orthorhombic HfO<sub>2</sub> in Pca2<sub>1</sub>, No. 29, defect pair of F on the O site and a vacancy on the O sublattice, charge 0, spin 1/2, on the O site with 3 Hf at a mean 2.10 Å and the O site with 4 Hf at a mean 2.18 Å, about C1 symmetry, nucleus: F with 3 Hf at 2.13 to 2.33 Å, part of the defect, 2.33 Å from the atom with the most spin by r2SCAN on HSE06 geometries (remark: the electron may be partly the host's own) => net spin on the atom (in its Voronoi cell) 0.052 electrons
C-type Y<sub>2</sub>O<sub>3</sub>, Sb on the Y site, Y site, CN = 6 (O), d<sub>avg</sub> = 2.28 Å, M = 0 μB (q = +2), 1 μB (q = +1) by DFT-r2SCAN (remark: one charge is never the lowest (negative U); such values missed their lab check) => emission width at 0 K (electron capture at charge +2) 0.48 eV
α-Al2O3 in R-3c, interstitial Ta, in its lowest form at each charge by DFT-HSE06 (remark: the same atoms are lower as another defect; a doubtful state; not checked against measurements) => relaxation volume (charge +4, Fermi level at the valence band top) 25.6 Å³, relaxation volume (charge +4, Fermi level at the conduction band bottom) 58.4 Å³
Rh atom added to borophosphosilicate glass (3 B : 2 P : 14 Si), defect charge +1, ensemble average over cells by HSE06 on r2SCAN geometries (remark: not checked against measurements; the glass is a bond-switching model) => barrier to migrate 10 Å from its lowest site 1.49 eV
MoF<sub>6</sub>* on O-precovered Mo(321), 10.8 O nm⁻², in-plane cell area 1.11 nm² by optB88-vdW//rev-vdW-DF2 (remark: the same calculation in rev-vdW-DF2 missed its lab check on clean surfaces; the layer rearranges into a higher form than its reference, and a lower one may exist; it may split as it lands) => adsorption energy (negative if bound) -1.92 eV
non-polar Pbcn phase of HfO<sub>2</sub> with 3.12% of the cations replaced by Sr and 3.12% by W, zero pressure, one Hf<sub>30</sub>SrWO<sub>64</sub> SQS by DFT-PBEsol (remark: not checked against measurements) => shortest edge of the pseudocubic cell 4.927 Å, middle edge of the pseudocubic cell 5.199 Å, longest edge of the pseudocubic cell 5.695 Å
reaction Al(N(CH3)2)3* → Al(N(CH3)2)2* + N(CH3)2* on Al-terminated RuAl(100) precovered with 1.9 acac per nm², 1.61 nm² cell, acac: acetylacetonate by RPBE//rev-vdW-DF2 (remark: the barrier may be far too high, as the path may not begin at the reactant's lowest pose; the layer rearranges into a higher form than its reference, and a lower one may exist) => energy of the transition state relative to the gas-phase reactant 1.01 eV, energy of the transition state less that on the clean surface, both relative to the gas 1.52 eV
the reaction Ir(CH2CHCH2)(CO)3* + O* → Ir(CH2CCH2)(CO)3* + OH* on Ir(111) precovered with 7.4 O per nm², 1.61 nm² cell by optB88-vdW//rev-vdW-DF2 (remark: the same calculation in rev-vdW-DF2 missed its lab check on clean surfaces' barriers; the barrier may be far too high, as the path may not begin at the reactant's lowest pose; the clean surface was searched harder than the layer; the clean surface's cell may differ in width) => energy of the transition state less that on the clean surface, both relative to the gas 2.10 eV
bixbyite In<sub>2</sub>O<sub>3</sub> in Ia-3, No. 206, defect pair of Ti on the In site and the O self-interstitial, charge +1, C1 symmetry, local vibrational mode: the only one, mainly a stretch of O-O by PBEsol at r2SCAN's lattice (remark: its lab check passed, but had no case like this) => harmonic wavenumber 918 cm-1
non-crystalline Ga<sub>2</sub>O<sub>3</sub>, one N2 molecule by transition-state theory on r2SCAN+rVV10 (remark: not checked against measurements; a learned potential made the glass; for the intact gas, which may also react with the glass; uncertain by an order of magnitude or more; a real film may be far more permeable; in some cells one of the path's saddles is unconfirmed, so the barrier may be too low, or a lower path may be missing, or the barrier is only a lower bound for its path) => log10 of the permeability in mol/(m s Pa) (dilute gas, 25 °C, median over 5 cells) -84.6, log10 of the permeability in mol/(m s Pa) (dilute gas, 200 °C, median over 5 cells) -59.0, log10 of the permeability in mol/(m s Pa) (dilute gas, 400 °C, median over 5 cells) -46.1
β-Si<sub>3</sub>N<sub>4</sub>(0001) with a mixed termination of 6.0 OH nm⁻² and 6.0 NH nm⁻², etch step (*N)Si(OH)3 + H2O(g) + H2O(g) → *NH + H2O(g) + Si(OH)4(g) (H2O breaking the last Si-N back bond, with a second H2O as the proton's relay; once the site has reacted with 2 H2O), simulation cell of 1.50 nm² by transition-state theory on HSE06-D3(BJ)//r2SCAN+rVV10 with a ωB97M-V cluster correction (remark: r2SCAN+rVV10 missed its lab check on barriers; a higher saddle may lie on the way; the reference surface relaxed to a lower form; the surface is metastable, as it has a lower form) => log10 of the rate constant of crossing the barrier in s⁻¹ (from the adsorbed state, 25 °C) -23.9, log10 of the rate constant of crossing the barrier in s⁻¹ (from the adsorbed state, 250 °C) -9.2, log10 of the rate constant of crossing the barrier in s⁻¹ (from the adsorbed state, 600 °C) -1.5
CdSe in P63mc, wurtzite structure, in shear on (0001) along [1-100], other stresses relaxed by DFT-r2SCAN => distance between the Cd-Se neighbours that the load stretches most (at 0% shear strain) 2.659 Å, distance between the Cd-Se neighbours that the load stretches most (at 1.4% shear strain) 2.659 Å, distance between the Cd-Se neighbours that the load stretches most (at 3.5% shear strain) 2.660 Å, distance between the Cd-Se neighbours that the load stretches most (at 7% shear strain) 2.663 Å, distance between the Cd-Se neighbours that the load stretches most (at 10.5% shear strain) 2.668 Å, distance between the Cd-Se neighbours that the load stretches most (at 14% shear strain) 2.677 Å
a-InGaZnO (In:Ga:Zn = 1:3:6), O atom (bonded to 3 Ga at 1.86 to 1.89 Å), pristine structure from quench run 7 by r2SCAN with semicore states (remark: such values missed their lab check; a learned potential made the glass) => quadrupole coupling C_Q of ¹⁷O 5.55 MHz
ZrC in Fm-3m, Si migration by the vacancy mechanism, on Zr's site, paired with a vacancy of Zr, rich limits set by the pure elements or spontaneous vacancies, ignoring other compounds by RPBE on r2SCAN geometries (remark: the same calculation in r2SCAN missed its lab check; a lower path may be missing; diffusion in real samples may be far faster) => activation energy of diffusion with equilibrium vacancies (Zr-rich) 8.25 eV, activation energy of diffusion with equilibrium vacancies (C-rich) 7.38 eV
amorphous ternary oxide containing indium and gallium in a mole ratio of 1 to 5, O atom (bonded to 3 Ga; 2.90 Å from the defect) at an O vacancy holding one H (charge +1; as H on metal; the missing O was bonded to 4 Ga; nearest metals Ga at 1.9 Å, Ga at 2.2 Å, Ga at 2.3 Å, Ga at 2.5 Å and Ga at 3.3 Å) by DFT-r2SCAN (remark: such values missed their lab check; a learned potential made the glass) => quadrupole coupling C_Q of ¹⁷O 5.59 MHz, field-gradient asymmetry η 0.58
galena (PbS), As on the Pb site by r2SCAN+rVV10 => Bader charge of the As atom (defect charge +1) 0.90 e
amorphous ternary oxide containing indium and zinc in a mole ratio of 1 to 3, O atom (bonded to 4 Zn at 1.93 to 2.07 Å) (the lower in coupling of 2 such), pristine structure from quench run 5 by r2SCAN with semicore states (remark: such values missed their lab check; a learned potential made the glass) => quadrupole coupling C_Q of ¹⁷O -1.74 MHz
initially bare rutile GeO2(110), after replacing 3.7 O per nm² by 2 Cl each, reaction O(surface) + 2 HCl(g) → 2 Cl(surface) + H2O(g), 1.07 nm² cell by HSE06//r2SCAN+rVV10 (remark: not checked against measurements; sensitive to the slab's thickness) => mean reaction energy (from zero up to this coverage) -0.44 eV, mean reaction energy (from 2.8 per nm² up to this coverage) 0.57 eV
CH<sub>2</sub>CHCH<sub>2</sub> adlayer on the Al-terminated NiAl (100) facet, in-plane cell area 1.0 nm² by rev-vdW-DF2 (remark: a forced packing, past saturation) => work function (7.0 per nm²) 4.68 eV, mean Bader charge per adsorbate (7.0 per nm²) -1.01 e
non-crystalline GeS<sub>2</sub>, one Xe atom, at rest in the lowest-energy site of one cell, centered 3.71 Å from the nearest atom of the pristine glass, shortest contact Xe–S 3.74 Å by r2SCAN+rVV10 (remark: a learned potential made the glass) => harmonic wavenumber of the guest with the glass held still (highest mode) 40 cm-1, harmonic wavenumber of the guest with the glass held still (2nd highest mode) 30 cm-1, harmonic wavenumber of the guest with the glass held still (3rd highest mode) 20 cm-1
monoclinic ZrO<sub>2</sub> in P2<sub>1</sub>/c, No. 14, defect pair of C on the O site and Hf on the Zr site, charge +4, at a 3-fold site of O, C1 symmetry, atom: the defect's C, with 2 O and 2 Zr as neighbours by DFT-r2SCAN (remark: the structure may be metastable in r2SCAN) => on-site force constant (stiffest axis, with all other atoms held) 51.4 eV/Å², on-site force constant (middle axis, with all other atoms held) 42.1 eV/Å², on-site force constant (softest axis, with all other atoms held) 12.2 eV/Å²
an extra P atom in amorphous NbN, relaxed from the largest voids, mean over sites by PBEsol on r2SCAN geometries (remark: the same calculation in r2SCAN missed its lab check; a learned potential made the glass; the glass settled further at some sites; single hops understate the barrier to diffusion) => barrier of the easiest single hop 1.13 eV, solution energy at the easiest hop's saddle (against bulk P) 1.71 eV
aqueous cleavage of the Si-O bond of a Si(OH)-O corner of the Si<sub>4</sub>O<sub>6</sub> cage, with H on the other corners (cluster model of SiO<sub>2</sub>), by H<sub>3</sub>PO<sub>4</sub>, plus 3 explicit H2O, etchant conc. 1 M, proceeding associatively by ωB97M-V/C-PCM//B3LYP-D4 (remark: this method missed its lab check) => Gibbs energy of the reactant complex relative to the separated reactants (25 °C) 14.3 kJ/mol, Gibbs energy of the first transition state relative to the separated reactants (Si-O forms, 25 °C) 32.4 kJ/mol, Gibbs energy of the intermediate relative to the separated reactants (adduct, 25 °C) 28.5 kJ/mol, Gibbs energy of the second transition state relative to the separated reactants (Si-O breaks and H transfer, 25 °C) 60.0 kJ/mol, Gibbs energy of the product complex relative to the separated reactants (25 °C) -48.7 kJ/mol
amorphous ternary oxide containing indium and zinc in a mole ratio of 5 to 1, In atom (bonded to 6 O; 2.88 Å from the defect) at interstitial H (charge +1; as a hydroxyl; nearest metals In at 2.6 Å, In at 2.8 Å, In at 2.9 Å, In at 2.9 Å and In at 3.1 Å) by DFT-r2SCAN (remark: not checked against measurements; a learned potential made the glass; without the cell's charged background, about 0.2 eV higher per unit of positive charge; with the core hole its sign may differ) => initial-state In 1s binding-energy shift (relative to its element's mean in the defect-free film) 0.70 eV, initial-state In 1s binding-energy shift (relative to the same atom without the defect) 0.27 eV